α-quartz SiO2, boron interstitial defect (B_i), spin state with total moment 0 μB for defect charge +3 and 1 μB for defect charge +2
functional: DD-r²SCAN
remark: one charge is never the lowest (negative U); an unsure charge correction; one vibration describes it poorly; such values missed their lab check
Huang–Rhys factor in charge state +3, starting from the geometry of charge state +2: 56
effective vibrational energy ħΩ of the charge +3 state along the +3/+2 configuration coordinate: 66 meV
effective vibrational energy ħΩ of the charge +2 state along the +3/+2 configuration coordinate: 48 meV
FWHM at 0 K of the luminescence from hole capture by a centre of charge +2: 0.70 eV

β-Si3N4, hafnium-carbon pair (HfSi–CSi), spin state with total moment 1 μB for defect charge -1 and 0 μB for defect charge -2
functional: r2SCAN
remark: it has rearranged away from the named sites; one vibration describes it poorly; from an extrapolated curve; such values missed their lab check
Huang–Rhys factor in charge state -1, starting from the geometry of charge state -2: 38